Within r2SCAN, Si-site C complexed with H in the vicinity of the Si(001)–SiO2 interface (z = 3.8 Å into Si, with z = 0 at interface 1) (remark: one site in one model; one charge is only metastable; the same calculation in HSE06 missed its lab check) is found to have a thermodynamic transition level ε(+1/0) relative to the Si valence band maximum of -0.25 eV and a thermodynamic transition level ε(0/-1) relative to the Si valence band maximum of 0.79 eV.
a Si vacancy with added 2 H near the interface of Si3N4 on Si(001) (z = 3.8 Å into Si, with z = 0 at interface 1) was studied in HSE06 (remark: one site in one model; one charge is only metastable; this method missed its lab check), where its thermodynamic transition level ε(-1/-2) relative to the Si valence band maximum equals 1.29 eV.
a Si vacancy near the interface of Si4O5N2 on Si(001) (5.0 Å into the Si from interface 2, at a site bonded to 4 Si) was studied in r2SCAN (remark: one site in one model; the defect moves or rebonds away from this site; a nearby site is lower; a lower state of another sort isn't counted; the same calculation in HSE06 missed its lab check), where its thermodynamic transition level ε(0/-1) relative to the Si valence band maximum equals 0.29 eV.
N_Si at a Si dangling-bond site backed by three Si atoms near the Si(001)/HfO2 interface (0.7 Å from the bottom HfO2/Si(001) interface (interface 2), on the Si side) was studied in HSE06 (remark: one site in one model; one charge is only metastable; its depth differs with its charge; this method missed its lab check), where its thermodynamic transition level ε(0/-1) relative to the Si valence band maximum equals 1.73 eV and its thermodynamic transition level ε(0/-2) relative to the Si valence band maximum equals 1.28 eV.
a Si dangling bond (backed by two Si and one O) with P in place of the Si near the interface of La-doped HfO2/SiO2 on Si(001) (0.4 Å from the bottom SiO2/Si(001) interface (interface 4), on the Si side) was studied in HISS (remark: one site in one model; one charge is only metastable; the same calculation in HSE06 missed its lab check), where its thermodynamic transition level ε(0/-2) relative to the Si valence band maximum equals 2.43 eV.